formula  symmetry  case  functional  volume [Å³/atom]
TiSiC2  P-4m2  at 6 GPa  DFT (LDA)  11.1
orthorhombic B3N2P  C222, orthorhombic  -  GFN1-xTB (tight binding)  7.8
tetragonal Cd4GeS5  I4/mmm, tetragonal  -  DFT-HSE06  20.2
monoclinic BaSr2Zn3O6  C2, monoclinic  at 4.5 GPa  PET-OMAD-S (machine-learned potential)  14.8
rhombohedral GaBP2  R3m, rhombohedral  -  DFT (LDA)  15.3
rhombohedral TiNbC  R3m, rhombohedral  -  SOGGA  13.3
tetragonal Hf5Ta3V4  I4mm, tetragonal  -  DFT-r2SCAN  18.2
tetragonal RuCoNiAl3  P4mm, tetragonal  -  DFT-PBEsol  12.1
tetragonal ScZn2Si  P4/mmm, tetragonal  -  DFT-r2SCAN  15.7
monoclinic ordered Cd0.5Hg0.5Se0.25S0.5Te0.25  Pm, monoclinic  -2% uniaxial strain along [010]  DFT-r2SCAN  28.6
hexagonal Cu3Al  P6_3/mmc, hexagonal  -  DFT (LDA)  11.5
CaIn2TiO6  R3  at 6 GPa  DFT-r2SCAN  12.0
orthorhombic Mg2OS  Pmmn, orthorhombic  -  PET-OMat-S (machine-learned potential)  14.2
cubic MgNiCuSn  F-43m, cubic  -  DFT-PBEsol  14.8
Mg4ZnS2Te3  Imm2  -  DFT-r2SCAN  28.0
hexagonal RbBaCO3F  P-6m2, hexagonal  -  r2SCAN+D3(BJ)  18.9